Computed values

GaB4P5 (Cm) was studied in GFN1-xTB (tight binding), where its V/N equals 13.8 A^3/atom.